Pd₃Ge₂ (Cmcm)
functional: r2SCAN+rVV10
G: 50 GPa
modulus of elasticity in tension: 136 GPa

YCu2Ge2 (I4/mmm)
functional: r2SCAN meta-GGA
G: 61 GPa
modulus of elasticity in tension: 155 GPa

AlGe₂Bi (Cc)
functional: r2SCAN+rVV10
G: 34 GPa
modulus of elasticity in tension: 85 GPa

B-tantala
functional: r2SCAN meta-GGA
G: 78 GPa
modulus of elasticity in tension: 197 GPa
experiment: Ta2O5 (phase not stated): shear modulus = 58 GPa (effective C44 of textured sputtered film, surface acoustic waves), Young's modulus = 144 GPa (film, dual ion beam sputtered, after annealing)

V₃O₄F₂ (Pmn2₁)
functional: r2SCAN+U
G: 88 GPa
modulus of elasticity in tension: 229 GPa

AgY₅Te₄ (I4/m)
functional: r2SCAN meta-GGA
G: 33 GPa
modulus of elasticity in tension: 83 GPa

CrCaTeO₆ (Cc)
functional: r2SCAN+U
G: 55 GPa
modulus of elasticity in tension: 142 GPa

erbium stannate (Fd3̄m)
functional: r2SCAN meta-GGA
G: 105 GPa
modulus of elasticity in tension: 266 GPa

BaGeTeO₆ (P312)
functional: r2SCAN+rVV10
G: 51 GPa
modulus of elasticity in tension: 132 GPa

ScY₇O₁₂ (C2/c)
functional: r2SCAN meta-GGA
G: 67 GPa
modulus of elasticity in tension: 176 GPa

Au₂GeP₂ (C2/m)
functional: r2SCAN meta-GGA
G: 21 GPa
modulus of elasticity in tension: 60 GPa

NiGeTeO₆ (P312)
functional: r2SCAN+U
G: 82 GPa
modulus of elasticity in tension: 211 GPa

Nb₆Sr₁₄O₂₉ (P1)
functional: r2SCAN+rVV10
G: 50 GPa
modulus of elasticity in tension: 130 GPa

aluminum monoselenide (P6̄m2)
functional: r2SCAN+rVV10
G: 19 GPa
modulus of elasticity in tension: 46 GPa

Al₃PrSrO₇ (Cmm2)
functional: r2SCAN meta-GGA
G: 61 GPa
modulus of elasticity in tension: 156 GPa

Bi₆O₈S (R3̄)
functional: r2SCAN meta-GGA
G: 22 GPa
modulus of elasticity in tension: 47 GPa